Computed values

Compound, Space group, System, Functional, E_surf [J/m²]
Nb2AlB6, P6/mmm, (0001) surface, PBEsol, 1.5